First-principles data

gas-phase reaction Zr(MeCp)(NH2)3 → Zr(MeCp)(NH2)2 + NH2; r²SCAN-D4//PBE0-D3(BJ) (remark: not checked against measurements); enthalpy of bond dissociation at 298 K 379.8 kJ mol⁻¹
gas-phase reaction SeI2 → SeI + I; CCSD(T)//PBE0-D3(BJ) (remark: spin-orbit coupling is treated only roughly); enthalpy of bond dissociation at 298 K 143.3 kJ mol⁻¹
the gas-phase reaction GeMe3(OEt) → GeMe2(OEt) + Me; ωB97M(2)//PBE0-D3(BJ); enthalpy of bond dissociation at 298 K 341.2 kJ mol⁻¹
gas-phase reaction InCl2(NH2) → InCl(NH2) + Cl; ωB97M(2)//PBE0-D3(BJ) (remark: not checked against measurements); enthalpy of bond dissociation at 298 K 377.7 kJ mol⁻¹
gas-phase reaction NH2I → NH2 + I; PBE0-D3(BJ) (remark: not checked against measurements); enthalpy of bond dissociation at 298 K 178.1 kJ mol⁻¹; reaction entropy at 298 K and 1 bar 116 J/(mol K)
the gas-phase reaction Fe(C6H6)(cod) → Fe(C6H6) + cod, cod: 1,5-cyclooctadiene; r²SCAN-D4//PBE0-D3(BJ) (remark: not checked against measurements; the functionals disagree widely); enthalpy of bond dissociation at 298 K 264.8 kJ mol⁻¹
gas-phase reaction Ge(NH2)4 → Ge(NH2)3 + NH2; ωB97M(2)//PBE0-D3(BJ) (remark: not checked against measurements); enthalpy of bond dissociation at 298 K 377.4 kJ mol⁻¹
gas-phase reaction SnMe3(OtBu) → SnMe2(OtBu) + Me; r²SCAN-D4//PBE0-D3(BJ); enthalpy of bond dissociation at 298 K 256.4 kJ mol⁻¹
gas-phase reaction BMe2Ph → BMe2 + Ph; PBE0-D3(BJ) (remark: not checked against measurements); enthalpy of bond dissociation at 298 K 471.3 kJ mol⁻¹; reaction entropy at 298 K and 1 bar 187 J/(mol K)
the gas-phase reaction CuCp(CNMe) → CuCp + CNMe, CNMe: methyl isocyanide; CCSD(T)//PBE0-D3(BJ); enthalpy of bond dissociation at 298 K 229.3 kJ mol⁻¹
gas-phase reaction Ru(allyl)2(CO)2 → Ru(allyl)2(CO) + CO; ωB97M(2)//PBE0-D3(BJ) (remark: this method missed its lab check); enthalpy of bond dissociation at 298 K 165.4 kJ mol⁻¹
gas-phase reaction AlMe2I → AlMe2 + I; CCSD(T)//PBE0-D3(BJ) (remark: not checked against measurements); enthalpy of bond dissociation at 298 K 363.7 kJ mol⁻¹